DFT results

NbTa3O10 (Pmm2, #25)
functional: r2SCAN meta-GGA
d_max from Ta to its first coordination shell: 2.364 Å

CuRhCo6Ta4 (Cm, #8), under 3 GPa pressure
functional: GGA-PBEsol
d_max from Ta to its first coordination shell: 2.946 Å
relative volume variation: -1.107 %

TiNb2TaC4 (P2/m), +0.8% biaxial strain in the (010) plane
functional: r2SCAN meta-GGA
d_max from Ta to its first coordination shell: 2.227 Å
strain perpendicular to the (010) plane: -0.450 %

Li2TaNbO6 (C2), -1.5% biaxial strain in the (001) plane
functional: GGA-PBE
d_max from Ta to its first coordination shell: 2.040 Å
strain perpendicular to the (001) plane: -0.698 %

Zn2Ta (Cmmm, #65), +1.6% [001] uniaxial strain
functional: GGA-PBEsol
d_max from Ta to its first coordination shell: 2.843 Å
average transverse strain: -0.502 %

MoTaTi2Si4 (Pmm2, #25), +1.5% isotropic strain within the (001) plane
functional: GGA-PBE
d_max from Ta to its first coordination shell: 3.077 Å

TaZrSi2 (P2_1/m, #11), -2.4% [001] uniaxial strain
functional: GGA-PBEsol
d_max from Ta to its first coordination shell: 2.768 Å
average transverse strain: 0.753 %

Ta3CN2 (Amm2, #38), -1% isotropic strain within the (001) plane
functional: GGA-PBE
d_max from Ta to its first coordination shell: 2.184 Å
strain perpendicular to the (001) plane: 0.738 %

Ta2NbSi6 (C222), -1.5% biaxial strain in the (001) plane
functional: r2SCAN meta-GGA
d_max from Ta to its first coordination shell: 2.785 Å
strain perpendicular to the (001) plane: 0.531 %

InTaN2O (C2/m), at 3 GPa
functional: GGA-PBEsol
d_max from Ta to its first coordination shell: 2.085 Å
relative volume variation: -1.512 %

TaTi2Al6 (C222), at 20 GPa
functional: r2SCAN meta-GGA
d_max from Ta to its first coordination shell: 2.747 Å
relative volume variation: -12.66 %

LaScTa2O8 (Cm), +2% uniaxial strain along [100]
functional: GGA-PBEsol
d_max from Ta to its first coordination shell: 2.170 Å
average transverse strain: -0.304 %

NbTaAl2O8 (Cm, #8), -1.5% [010] uniaxial strain
functional: GGA-PBEsol
d_max from Ta to its first coordination shell: 2.267 Å
average transverse strain: 0.416 %

NbTaSe3 (P2_1/m, #11), -3% [010] uniaxial strain
functional: GGA-PBE
d_max from Ta to its first coordination shell: 2.739 Å
average transverse strain: 0.694 %

orthorhombic perovskite sodium tantalate (Pnma, #62), +2% [001] uniaxial strain
functional: GGA-PBE
d_max from Ta to its first coordination shell: 2.007 Å
average transverse strain: -0.318 %

NbTa2Ge6 (C222, #21)
functional: GGA-PBEsol
d_max from Ta to its first coordination shell: 2.874 Å

TaSi3C4 (Cm, #8), +1% isotropic strain within the (100) plane
functional: GGA-PBE
d_max from Ta to its first coordination shell: 2.729 Å
strain perpendicular to the (100) plane: -0.689 %

NbTa2TiN4 (P2/m, #10), under 3 GPa pressure
functional: r2SCAN meta-GGA
d_max from Ta to its first coordination shell: 2.210 Å
relative volume variation: -0.904 %

TaWCN (Pmm2), +1.5% uniaxial strain along [001]
functional: GGA-PBE
d_max from Ta to its first coordination shell: 2.267 Å
average transverse strain: -0.322 %

MoW2Ta2 (Fmm2, #42), -1.6% [001] uniaxial strain
functional: GGA-PBEsol
d_max from Ta to its first coordination shell: 3.273 Å
average transverse strain: 0.539 %

NbTaO5 (Pm, #6), -1% [100] uniaxial strain
functional: GGA-PBEsol
d_max from Ta to its first coordination shell: 2.174 Å
average transverse strain: 0.308 %

NbTaN (Cm, #8), -0.8% isotropic strain within the (001) plane
functional: GGA-PBEsol
d_max from Ta to its first coordination shell: 2.141 Å
strain perpendicular to the (001) plane: 0.723 %

NbTa2N3 (Cm, #8), -1% isotropic strain within the (001) plane
functional: GGA-PBEsol
d_max from Ta to its first coordination shell: 2.227 Å
strain perpendicular to the (001) plane: 0.591 %

Na2TaNbO6 (Amm2), +1.6% uniaxial strain along [010]
functional: GGA-PBE
d_max from Ta to its first coordination shell: 2.096 Å
average transverse strain: -0.429 %